Calculated properties

Formula	System	Theory	Remark	Result
the reactant complex of the gas-phase silylation Ni(dmap)2 + SiH2Cl2 → Ni(SiHCl2)(dmap) + Hdmap	singlet; Hdmap: 1-dimethylamino-2-propanol, dmap: 1-dimethylamino-2-propoxide	ωB97X-D3(BJ)	spin-contaminated	d(H–O) for the bond formed by the reaction 2.29 Å; Mayer bond index of the H-O bond that the reaction creates 0.00
gas-phase reaction Pt(acac)2 + SiHCl3 → Pt(SiCl3)(acac) + Hacac	Hacac: acetylacetone (enol), acac: acetylacetonate	ωB97X-D3(BJ)	-	H-O distance (new bond, second product) 1.01 Å; BO_Mayer(H–O) of the new bond in product 2 0.86
Si(OCH3)4 + CH3CH2OH → Si(OCH2CH3)(OCH3)3 + CH3OH protolysis transition state in the gas phase	S = 0 pathway	ωB97X-D3(BJ)	-	length of the forming H–O bond 1.29 Å; Mayer bond order of the forming H-O bond 0.36
intermediate of the gas-phase silylation Rh(hfac)(CO)2 + SiH2Cl2 → Rh(SiHCl2)(CO)2 + Hhfac	singlet, whose only reacting bonds are the old Rh-O and the new Rh-Si; Hhfac: hexafluoroacetylacetone (enol), hfac: hexafluoroacetylacetonate	ωB97X-D3(BJ)	-	d(H–O) for the bond formed by the reaction 2.56 Å; Mayer bond index of the H-O bond that the reaction creates 0.00
addition reaction MoOCl4 + HCOOH → Mo(HCOO)(OH)Cl4 in the gas phase	-	ωB97X-D3(BJ)	a species has a lower, rearranged form	separation in the product of the hydrogen and oxygen atoms whose bond was cleaved 6.19 Å; residual H···O Mayer bond order in the product after cleavage of that bond 0.00; interatomic distance R(Mo-O) of the newly created bond in the product 1.84 Å; Mayer bond order (MBO) of the newly formed Mo–O bond in the product 1.09; interatomic distance R(H-O) of the newly created bond in the product 0.97 Å; Mayer bond order (MBO) of the newly formed H–O bond in the product 0.92
transition state of the gas-phase reaction MoCp2 + B(OH)(OSiH3)2 → MoH(OB(OSiH3)2)Cp2	triplet path; second reactant: a molecular model of boron's hydroxyl; surface modeled: silica	ωB97X-D3(BJ)	-	breaking H–O bond length 1.62 Å; Mayer bond order (MBO) of the H–O bond being broken 0.11; length of the forming Mo–H bond 1.69 Å; Mayer bond order of the forming Mo-H bond 0.68; length of the forming Mo–O bond 2.78 Å; Mayer bond order of the forming Mo-O bond 0.14
transition state of the gas-phase reaction MoCp2 + Si(OOH)(OSiH3)3 → MoH(OOSi(OSiH3)3)Cp2	triplet path; second reactant: a molecular model of a hydroperoxide; surface modeled: silica	ωB97X-D3(BJ)	-	breaking H–O bond length 1.66 Å; Mayer bond order (MBO) of the H–O bond being broken 0.12; length of the forming Mo–H bond 1.70 Å; Mayer bond order of the forming Mo-H bond 0.67; length of the forming Mo–O bond 3.14 Å; Mayer bond order of the forming Mo-O bond 0.05